First-principles data

r2SCAN+rVV10 gives Sn15Zn16MoSb16As16 [P1, No. 1] an incompressibility of 57 GPa.
HSE06 gives MoHfN2 [P63/mmc, No. 194] a mass density of 11.52 g/cm3 and an E_compound − E_competing phases of 432 meV atom⁻¹.
r2SCAN+U predicts that Li12Fe4SbO3(HPO4)3(PO4)4(OH) [P1] (remark: the magnetic order is undecided) has a maximum local magnetic moment of 3.48 μB, a Js of 0.00 T and an energy of the lowest non-ferromagnetic order relative to the ferromagnetic state of -1 meV per magnetic atom.
r2SCAN predicts that hexagonal close-packed rhenium has a heat of formation of 0.00 eV atom⁻¹.